Crystal	Space group	Method	Electron DOS effective mass [m₀]	300 K effective density of conduction-band states NC [per cm³]	Spacing of the two lowest CBs [eV]	Hole effective mass mp* [m₀]	mdh* [m₀]	NV (300 K) [per cm³]
SrAtF	P4/nmm	r2SCAN+rVV10	0.25	3.2e+18	0.38	0.94	8.3	6e+20